Computed values

With r2SCAN, we obtain for Y5Al2O2 in Imma a cell volume per atom of 23 Å³/atom.
Calculations on the (210) surface of TaCoB2 in Pnma with RPBE yield a ΔE_ads of undissociated N₂ at the RPBE level of -0.56 eV.
With HSE06, we obtain for double perovskite ReBa₂LiO₆ in Fm3̄m a calculated minimum vertical gap between the valence and conduction bands of 3.29 eV.
With r2SCAN, we obtain for Lu₃LaS₆ in P2₁/m (remark: no self-trapped carrier was found) a self-trapping energy for holes of 0.00 eV.
Calculations on Zn₂La₂O₅ in Pnma with r2SCAN yield a bulk modulus of 124 GPa.
Calculations on RhAg₁₈N₆Se₅O₁₈ in P1 with r2SCAN yield a density of 6.59 g cm⁻³, a formation energy ΔE_cp relative to the most competing phases of 363 meV/atom and an atomisation energy per atom of 3.18 eV per atom.
Calculations on the (011̄2) face of Al₇BeCu₈O₁₆ in R3̄m with r2SCAN yield a specific surface energy of 0.9 J m-2.
Calculations on C54 TiGe₂ in Fddd with r²SCAN+rVV10 yield a density of 6.82 g cm⁻³, a formation energy ΔE_cp relative to the most competing phases of 23 meV/atom, an atomisation energy per atom of 4.78 eV per atom and a DOS at E_F of 0.33 per eV per atom. As measured, it has a density of 6.69 g/cm³ (TiSi2 type, X-ray).
With the study of doping limits (r²SCAN+rVV10, against HSE06's band edges), we obtain for LiAlS2 in Pna21 an E_C − E_F at the n-type doping limit of 1.11 eV, a p-type pinning energy relative to the VBM of 0.94 eV and a higher of the two doping limits, each measured into the gap from its band edge of 1.11 eV.
With r2SCAN, we obtain for Pd₅Fe₃ in Cmmm a cell volume per atom of 14 Å³/atom.
With r2SCAN, we obtain for the (3 3 1) face of BeRh₂V in Fm3̄m a specific surface energy of 2.3 J m-2.
Calculations on the (3 1 1) face of rock-salt YbO with r²SCAN+rVV10 yield a work function φ of 3.0 eV.
Calculations on In₂Y₅O₂ in Imma with r²SCAN+rVV10 yield a magnetization M of 0.0 μB/atom.
With RPBE, we obtain for SmMgPd in P-62m (remark: −1.03 eV on another face) a ΔE_CO* (RPBE) of -1.71 eV.
Calculations on the (123̄1) face of Pd₁₂Ca₂Ge₇ in P6̄ (slab: large) with r2SCAN yield a H adsorption energy (r2SCAN) of -0.53 eV, a S adsorption energy (r2SCAN) of -1.262 eV and a r2SCAN-calculated ΔΔE_ads(H − S) of 0.73 eV.
Calculations on the (1 0 1) face of Ta₃B₂ in P4/mbm with PBEsol yield a specific surface energy of 3.8 J m-2.
Calculations on the (101̄0) face of Sn₃Ir₂ in P6₃/mmc with PBEsol yield a specific surface energy of 1.1 J m-2.
With r2SCAN, we obtain for SnIn₂ZnO₆ in R3 an ε_∞ (r2SCAN) of 4.36.
Calculations on Ti₂ZrO₆ in P1 with r2SCAN yield a shear modulus of 68 GPa and a modulus of elasticity of 180 GPa.
Calculations on Sn₄PdSr₂₃O₃₂ in Cmmm with r²SCANh (remark: the magnetic order is undecided) yield a maximum on-site magnetic moment of 1.30 μ_B and a magnetisation μ_0M of 0.02 T.
With HSE06, we obtain for Bi₂SeS₅ in Cmcm a calculated electronic band gap of 0.4 eV.
With rev-vdW-DF2, we obtain for Y₄C₂Cl in R3̄m a calculated electronic band gap of 0.0 eV.
Calculations on V₃SiN in Cmcm with r²SCAN+rVV10 yield a cell volume per atom of 11 Å³/atom.
Calculations on Bi3SbS6 in P21/m with r²SCAN+rVV10 yield a bulk modulus of 35 GPa.
Calculations on a Hᵢ center in Sn₄Mg₃La₂ in Cmce with r2SCAN yield a binding energy (BE) of one additional H atom of -0.01 eV, a relaxation volume of one H interstitial of 3.8 Å³ and a M_tot(host cell + one H atom) − M_tot(host cell) of 0.00 μ_B.
Calculations on the (101̄0) face of Ga₃Ti₅Mg in P6₃/mcm with r2SCAN (remark: on the Ti2Ga side of (10−10), nearest to Ti) yield a dissociation barrier of adsorbed H₂O (r2SCAN) of 0.22 eV and a r2SCAN transition-state energy for H₂O dissociation of -0.603 eV.
With r²SCAN+U, we obtain for the (0 0 1) face of NiMgSiO₄ in Imma a valence band maximum below the vacuum level of 6.8 eV.
With r2SCAN, we obtain for dilute-limit Zn incorporation in Zr₆C₅ in C2/m a zinc heat of solution of 1.93 eV, a Zn dissolution enthalpy under solute-saturated conditions of 2.40 eV and a change in supercell volume due to one Zn atom of 11.2 Å³.
With r²SCAN+rVV10, we obtain for Sn₂Be₂As₃P in C2 an electron DOS mass of 0.69 m₀, a m*_DOS,h of 0.71 m₀, a closest approach in energy of the next band to the lowest conduction band in the vicinity of the CBM of 0.05 eV, a smallest principal value of the conduction-band effective mass tensor of 0.24 m₀, a largest principal value of the conduction-band effective mass tensor of 1.62 m₀ and a magnitude of the exchange splitting of the conduction band edge of 0.00 eV.
With r2SCAN, we obtain for CrOF in Pmmn a magnetization M of 0.0 μB/atom.
With r²SCANh, we obtain for PbTi₇C₁₆O₄₈ in P1̄ a calculated band gap including spin-orbit coupling of 3.12 eV, a density of 2.98 g cm⁻³ and a formation energy ΔE_cp relative to the most competing phases of 54 meV/atom.
Calculations on AuK₂I in P2₁/m with r²SCAN+rVV10 yield a magnetization M of 0.0 μB/atom.